formula  space group  method  volume [Å³/atom]
orthorhombic Y6AlSe4  Cmcm  r²SCAN+rVV10  25.1
monoclinic La6Co2In  C2/m  r²SCAN  28.4